Calculated properties

| formula | symmetry | case | method | remark | result |
|---|---|---|---|---|---|
| HfZrO4 (HZO) | P21, no. 4 | Ga_Hf, alloy with ordered site occupancies | r²SCAN with HSE06 band edges | such peaks were too low in GaN; this method missed its lab check on levels | emission peak if radiative (electron capture at charge 0) 3.63 eV |
| zinc-blende gallium antimonide | - | W_Ga | r²SCAN+rVV10 with HSE06 band edges | an unsure finite-size correction; such peaks were too low in GaN | emission peak if radiative (hole capture at charge 0) 0.32 eV |